When NaCuCd4In2S8 (Amm2) is calculated with hybrid DFT (HSE06) (remark: doubtful: it includes the strain energy of another functional's geometry), the ΔE_mix vs. Fmm2 NaCd2InS4 and Fmm2 CuCd2InS4 is 12.92 meV per atom.